Calculated properties

When a free-standing (-101) film of 8 cation layers cut from monoclinic (P21/c) HfO2 (bare) is calculated with r2SCAN+rVV10 (remark: not checked against measurements), the layer-averaged cation Bader charge (cation layer 1 from the surface, mean of top and bottom) is 2.58 e, the layer-averaged cation Bader charge (cation layer 2 from the surface, mean of top and bottom) is 2.65 e, the layer-averaged cation Bader charge (cation layer 3 from the surface, mean of top and bottom) is 2.65 e and the layer-averaged cation Bader charge (cation layer 4 from the surface, mean of top and bottom) is 2.65 e.